DFT results

Pm-3m ScPt3(100) on Fm-3m NaCl(100) | r2SCAN+rVV10 (remark: this method failed a lab check: work of separation) | ideal work of separation 0.852 J/m2
cubic NaCl(110)/tetragonal CuInSe2(110) interface, fit 2 | r2SCAN+rVV10 | ideal work of separation 0.614 J/m2 | shortest interatomic distance across the interface 2.59 angstrom | interface dipole barrier -1.22 eV
hexagonal BN(0001)/cubic ErNiSb(110) interface | r2SCAN+rVV10 | ideal work of separation 0.403 J/m2 | shortest interatomic distance across the interface 3.08 angstrom | interface dipole barrier -0.819 eV
cubic ZnTe(110)/B3 AlSb(110) interface | r2SCAN+rVV10 | ideal work of separation 1.18 J/m2 | shortest interatomic distance across the interface 2.60 angstrom | interface dipole barrier -0.0709 eV
amorphous Hf2La2O7 on a 4H-SiC substrate | dielectric-dependent PBE0 (remark: a learned potential made the glass) | calculated electronic band gap of the insulating layer 5.76 eV
cubic NaF(100)/tetragonal Cs2HgO2(001) interface, fit 2 | r2SCAN+rVV10 | ideal work of separation 0.191 J/m2 | shortest interatomic distance across the interface 3.10 angstrom | interface dipole barrier 0.246 eV
R3m NiS(02-21) on Pm-3m ScF3(110) | r2SCAN+rVV10 | shortest interatomic distance across the interface 2.01 angstrom | interface dipole barrier -1.64 eV
Pm-3m KMgF3(110) on I41/amd TaBO4(100) | r2SCAN+rVV10 with HSE06 band edges | VBO (KMgF3 relative to TaBO4) -2.17 eV | CBO (KMgF3 relative to TaBO4) 2.34 eV
zirconium tantalum gallium boride (Zr2Ta2GaB6) (P-6m2) | r²SCAN | bulk modulus K 231 GPa
monolayer α-In2Se3 (tetrahedral In down) on Tl(10-10) | r2SCAN+rVV10 with HSE06 band edges (remark: this method failed a lab check: a barrier's change between two contacts, against spectra) | electron injection barrier 0.0797 eV | hole injection barrier 1.46 eV
V5Ta9Ti4Ge6C12 (P3m1) | r²SCAN | in-plane strain for the best match to a 4H-SiC(0001) substrate without symmetry breaking 1.0 % | minimum matching area on 4H-SiC(0001) within 2% lattice mismatch 8 Å² | lattice mismatch strain on 4H-SiC(0001) (best simple match that preserves symmetry) 1.0 % | misfit strain for the best simple match to 4H-SiC(0001) 1.0 %
cubic LiCl(100)/trigonal CaMg2As2(0001) heterojunction | r2SCAN+rVV10 with HSE06 band edges | VBO (LiCl relative to CaMg2As2) -4.17 eV | CBO (LiCl relative to CaMg2As2) 1.88 eV
SiH/MoTeS van der Waals heterostructure | r2SCAN+rVV10 with HSE06 band edges (remark: this method failed a lab check: barrier for holes) | VBO (MoTeS relative to SiH) -0.693 eV
cubic Na2S(111)/rhombohedral MnTiO3(0001) interface | r2SCAN+rVV10 | ideal work of separation 1.02 J/m2 | shortest interatomic distance across the interface 2.19 angstrom | interface dipole barrier -1.40 eV
amorphous ZrO2/NbPt interface | r²SCAN (remark: a learned potential made the glass) | work function of the separated electrode 4.05 eV | ideal work of separation with unrelaxed surfaces 3.19 J/m2
TiS3 monolayer contacted by Pt(111) | r2SCAN+rVV10 | work of separation without relaxation 1.42 J/m2 | interlayer distance 2.30 angstrom | WF of the contact 5.80 eV | change in vacuum level upon adsorption of the 2D material -0.858 eV
rock-salt ZnS | r²SCAN | net magnetic moment μ 0.00 μB/atom
P4/nmm HfSiS(001) on P21/c HfO2(10-1) | r2SCAN+rVV10 (remark: this method failed a lab check: work of separation) | ideal work of separation 0.884 J/m2
B2 HoHg(110) on rhombohedral Al2O3(01-12) | r2SCAN+rVV10 with HSE06 band edges (remark: this method failed a lab check: a barrier's change between two metals on one substrate; 4f levels left out) | electron injection barrier 3.15 eV | hole injection barrier 5.05 eV
bct In(110) on hexagonal PbI2(0001) | r2SCAN+rVV10 with HSE06 band edges (remark: this method failed a lab check: a barrier's change between two metals on one substrate) | electron injection barrier -0.251 eV | hole injection barrier 2.45 eV
tetragonal TaAs(103)/cubic CdF2(110) interface, fit 3 | r2SCAN+rVV10 | shortest interatomic distance across the interface 2.03 angstrom | interface dipole barrier 0.949 eV
cubic Mg2Ge(110)/t-ZrO2(100) interface | r2SCAN+rVV10 | ideal work of separation 1.46 J/m2 | shortest interatomic distance across the interface 1.92 angstrom | interface dipole barrier 1.65 eV
tetragonal Ca4Sb2O(001)/orthorhombic SrGd2O4(001) interface | r2SCAN+rVV10 | ideal work of separation 0.986 J/m2 | shortest interatomic distance across the interface 2.30 angstrom | interface dipole barrier 0.666 eV
Sc3MgN (Pm-3m) | r²SCAN | energy released on reaction with solid magnesium 0.05 eV per Mg atom | first-step mass gain due to Mg uptake 11.2 %
Zr3P (Pnma), (201) surface | GGA-PBEsol | specific surface energy 1.95 J/m2
cubic ZnS(111)A/trigonal AgScSe2(0001) interface, fit 2 | r2SCAN+rVV10 | ideal work of separation 1.12 J/m2 | shortest interatomic distance across the interface 2.40 angstrom | interface dipole barrier 0.691 eV
tungsten oxide (WO3) (P31m) | HSE | calculated band-gap energy 3.68 eV [experiment: WO3 (P21/c): band gap = 2.7 eV (indirect)]
Fm-3m Al(100) on Fm-3m NaBr(100) | r2SCAN+rVV10 (remark: this method failed a lab check: work of separation) | ideal work of separation 0.267 J/m2
Re(0001) on ZnO(10−10) (wurtzite structure) | r2SCAN+rVV10 (remark: this method failed a lab check: a work of adhesion's change between two substrates) | ideal work of separation 1.94 J/m2 | work of adhesion (capped at twice the metal surface energy) 1.94 J/m2 | wetting angle 113 °
orthorhombic Ir2Si(001)/cubic BAs(110) interface | r2SCAN+rVV10 (remark: this method failed a lab check: work of separation) | ideal work of separation 2.70 J/m2
Ga3Ti2Hf2Lu2N3 (Cmc2_1), (001)-oriented surface | r²SCAN | specific surface energy 2.04 J/m2
Fm-3m MgO(100) on P3121 Te(10-10) | r2SCAN+rVV10 | ideal work of separation 0.350 J/m2 | shortest interatomic distance across the interface 3.00 angstrom | interface dipole barrier -0.168 eV